Simulation summary

Calculations on substitutional indium in diamond-cubic germanium ([defect] = 1×10²⁰ cm⁻³, q = -1, ignoring scattering from mobile carriers) with r²SCAN + T-matrix and Boltzmann transport (remark: this method missed its lab check on dopants that give free carriers) yield a lattice thermal conductivity at 300 K with defect scattering from the mass difference only of 54.1 W m⁻¹ K⁻¹ and a LTC at 300 K with the defect modelled solely by changes in interatomic force constants of 48.8 W m⁻¹ K⁻¹. Calculations on the reaction [C4H11N]* + MoO2Cl2 → [C4H11N]·MoO2Cl2 at a full inhibitor layer of butylamine (bound by BuNH2 → C4H11N*; 1.7 per nm²) on amorphous Si3N4 surface with 4.3 NH2 nm⁻² and 4.3 NH nm⁻² (slab cell with a surface area of 1.16 nm²) with optB88-vdW//r²SCAN+rVV10 (remark: not checked against measurements; an unconfirmed saddle; its edge-sharing tetrahedra may be unusually reactive; one patch of a glass that a learned potential made; the slab has a lower form) yield a ΔE_TS (vs. separated reactants) of -1.15 eV and an activation barrier relative to the adsorbed state of 0.70 eV. Calculations on a phosphorus-on-silicon substitution neighboring a carbon-on-silicon substitution in α-quartz silica (space group P3221) (charge +1, C1 symmetry, local vibrational mode: the 2nd highest of 4) with r²SCAN (remark: its lab check passed, but had no case like this) yield a harmonic frequency of 1505 cm-1 and a harmonic frequency with ¹³C substituted for ¹²C at the defect C atom of 1466 cm-1. With rev-vdW-DF2, we obtain for the band of the torsion of CH3 bonded to N (mixed with the skeletal bend at Si bonded to two C, N and O; the higher in wavenumber of 2 such; one mode per cell) at the reacting site after the step O-H* + SiMe2(NMe2)2 → O-SiMe2(NMe2)* + HNMe2 on hydroxyl-terminated monoclinic HfO2(-111) with 2.3 terminal and 2.3 bridged OH per nm² (A_cell = 1.3 nm²) (remark: such values missed their lab check in r2SCAN+rVV10; the product may have lower forms) a harmonic vibrational frequency of 339 cm-1. Calculations on a C dangling bond (backed by three Si) near the interface of nitrided SiO2 on 4H-SiC(11-20) (site 0.8 Å into 4H-SiC from slab interface 2) with HISS (remark: one site in one model; one charge is only metastable; the same calculation in HSE06 failed its lab check) yield a (+1/0) charge transition level above the VBM of 4H-SiC of -0.31 eV. Calculations on a magnesium-on-aluminum substitution in w-aluminum nitride (charge 0, spin 1/2, about C3v symmetry, nucleus: Mg with 4 N at 1.99 to 2.25 Å, part of the defect, 2.25 Å from the atom with the most spin) with DD-PBE0 on HSE06 geometries yield a ²⁵Mg quadrupolar coupling constant C_Q of 22.7 MHz and a N↑ − N↓ in the atom's Voronoi cell of 0.022 electrons. With harmonic transition-state theory on rev-vdW-DF2, we obtain for the reaction Rh(acac)(cod)* → Rh(cyclo[CH2CH2CHCHCH2CHCHCH])(acac)* + H* on Rh(211) (acac: acetylacetonate, cod: 1,5-cyclooctadiene) (remark: this method missed its lab check on barriers) a log₁₀ of the forward rate constant k_f (s⁻¹) at 200 °C of 8.7, a log₁₀ of the forward rate constant k_f (s⁻¹) at 300 °C of 9.5, a log₁₀ of the forward rate constant k_f (s⁻¹) at 400 °C of 10.1, a log10 k_b (s⁻¹ per site, unit coverages) at 300 °C of -4.9 and a log10 of the reaction probability per incident gas molecule at 300 °C of 0.0. Calculations on the band of the rock of CH3 bonded to C (mixed with the C-C stretch of CH3 bonded to C; the 3rd highest in wavenumber of 3 such; 3 modes per cell) at the reacting site after the step AsH2C(CH3)3(g) → AsHC(CH3)3* + H* (at two bonded surface atoms (bare Al and bare As)) on clean AlAs(110) (A_cell = 1.4 nm²) with GGA-PBEsol (remark: not checked against measurements; the product may have lower forms; rough, from few k-points) yield an infrared band strength per cell, summed over the two in-plane axes of 1.8 km/mol.